Simulation summary

1. cubic perovskite cesium cadmium fluoride: WC (remark: doubtful) hole mass (harmonic mean over directions) 0.946 m_e
2. Li4AsH (I4_1/a), uniaxially strained by -0.75% along [001]: AM05 mean electron effective mass 0.31 electron masses
3. ordered In0.5Ga0.5N (P-4m2): WC volume 13.3 Å³ per atom
4. ZrPdGe2 (Pmc2_1): PET-OMat-S (machine-learned potential) (remark: without LO-TO splitting) highest zone-center phonon frequency 229 cm⁻¹